gaseous CaMe2⁺, doublet, cation of: dimethylcalcium / ωB97X-D3(BJ) / min. Ca-C distance (centre to ligand) 2.271 Å / longest Ca–C distance from the central atom to a ligand 2.698 Å / bond angle ∠(C–Ca–C) 104 deg
gaseous [CaEt2]2 / PBE0-D3(BJ) / minimum Ca-C distance from the central atom to a ligand 2.383 Å / d$_{max}$(Ca-C), center to ligand 2.642 Å / IAO atomic charge at the Ca centre 1.73 e / Q$_{Bader}$ of the central Ca 1.51 e / internuclear distance between the central atoms 2.896 Å